Simulation summary

Formula & Case & Functional & Remark & Result \\
\hline
amorphous oxide of In and Ga in the atomic ratio 2:1 & Ga atom (bonded to 4 O; 3.36 Å from the defect) at an O vacancy with one H 4.4 Å away (charge +1; as H on metal; the missing O was bonded to 1 In and 2 Ga; the metals nearest to the vacant site are Ga at 2.1 Å, Ga at 2.5 Å, In at 2.7 Å, In at 3.1 Å and Ga at 3.2 Å) & HSE06 on r2SCAN geometries & such values missed their lab check; a learned potential made the glass; the sign means little, as η is near 1 & quadrupole interaction constant C_Q of the ⁷¹Ga nucleus 17.8 MHz \\
H at an interstitial site in amorphous Sn-Zn oxide (Sn:Zn = 1:2 at. ratio) & - & HSE06 hybrid DFT & a learned potential made the glass; not checked against measurements; some of its traps are shallow in r2SCAN, and may ionise in a larger cell & s.d. over sites of ΔE(hydride → OH next to two trapped electrons) for q = -1 0.33 eV \\
gallium nitride & Cd–F defect pair ($\mathrm{Cd_{Ga}}$–$\mathrm{F_{i}}$), charge -1, C1 but nearly Cs symmetry, local vibrational mode: the 5th highest of 8, mostly of atoms other than the defect's F, in a phonon gap & r2SCAN meta-GGA & its lab check passed, but had no case like this & change in harmonic vibrational frequency upon ¹⁵N labeling of one ¹⁴N located 2.34 Å from the F of the defect -12.0 cm⁻¹ \\
Os on C(111) diamond fully capped with H (one per top C atom), single-adatom limit & - & rev-vdW-DF2 & the same calculation in r2SCAN+rVV10 missed its lab check on metal adatoms; the adatom is metastable, as it's lower once it enters or rearranges the surface; it has partly or wholly broken a bond of the surface & adsorption energy referenced to the isolated gas-phase atom (negative if bound) -1.594 eV \\
gaseous NbCl5(PMe3) & name: pentachloro(trimethylphosphine)niobium & ωB97M-V//ωB97X-D3(BJ) & - & hole-orbital RMS radius (vertical ionisation) 2.4 Å \\
SrF2(111) & reaction Sr(OCH3)* + F* + CH3OH(g) → Sr(OCH3)2* + HF(g) at a top Sr atom (originally bonded to 7 F), 1.29 nm² cell & HSE06-D3(BJ)//r2SCAN+rVV10 & not checked against measurements & reaction energy for uptake of the ligand 0.80 eV \\
amorphous Al$_2$O$_3$ with an unpassivated surface & ligand transfer O* + BBr3 → O-BBr2* + Br*, which hands Br to a top Al atom (originally bonded to 3 O), surface unit cell of 1.11 nm² & r2SCAN+rVV10 & not checked against measurements; one patch of a glass that a learned potential made & adsorption energy of the reactant in the initial state, negative when bound -2.32 eV; reaction energy from the separated reactants to the product -3.04 eV \\
baddeleyite (zirconium dioxide) & Ge–Nb defect pair (GeZr–NbZr), in the q = +1 charge state & r2SCAN meta-GGA & - & avg. Bader charge (2 O sites, 3.0 Å from defect center) -1.28 e; avg. Bader charge (2 Zr sites, 3.1 Å from defect center) 2.67 e; Bader charge of one O atom 3.1 Å from the defect center -1.30 e; Bader charge of one O atom 3.2 Å from the defect center -1.32 e; avg. Bader charge (2 O sites, 3.8 Å from defect center) -1.32 e; Bader charge of one Zr atom 4.4 Å from the defect center 2.67 e \\